Computed values

When an O atom (bonded to 1 In and 2 Ga; 2.45 Å from the defect) at an O vacancy holding one H (charge -1; as H on metal; the missing O was bonded to 3 In and 1 Ga; nearest metals Ga at 1.5 Å, Zn at 1.9 Å, Ga at 2.2 Å, Zn at 3.2 Å and Ga at 3.3 Å) in a-InGaZnO4 is calculated with r2SCAN (remark: not checked against measurements; a learned potential made the glass; metals trap two of the electrons, and in HSE06 such forms are almost never as stable as charge +1; without the cell's charged background, about 0.2 eV higher per unit of positive charge; with the core hole its sign may differ), the initial-state O 1s binding-energy shift (relative to its element's mean in the defect-free film) is 0.52 eV and the initial-state O 1s binding-energy shift (relative to the same atom without the defect) is 0.09 eV. We ran r2SCAN on an O atom (bonded to 1 In and 2 Ga; 3.38 Å from the defect) at an O vacancy (charge +2; the missing O was bonded to 2 In, 1 Ga and 1 Zn; nearest metals Ga at 2.1 Å, In at 2.3 Å, Zn at 2.5 Å, In at 2.7 Å and Ga at 3.6 Å) in non-crystalline In–Ga–Zn oxide with [In]:[Ga]:[Zn] = 1:3:2 (remark: not checked against measurements; a learned potential made the glass; includes a lasting rearrangement of the glass; without the cell's charged background, about 0.2 eV higher per unit of positive charge; with the core hole its sign may differ) and found that its initial-state O 1s binding-energy shift (relative to its element's mean in the defect-free film) is -0.25 eV and its initial-state O 1s binding-energy shift (relative to the same atom without the defect) is 0.08 eV.